{"formula": "ruthenium", "sg": "P63/mmc", "case": "pair of substitutional manganese (replacing ruthenium) and interstitial hydrogen atoms, supercell of 96 sites, pair distance 3.30 Å, 3 shared host neighbours, H with 6 neighbouring Ru", "xc": "r²SCAN", "minimum H-Ru distance [Å]": 1.92}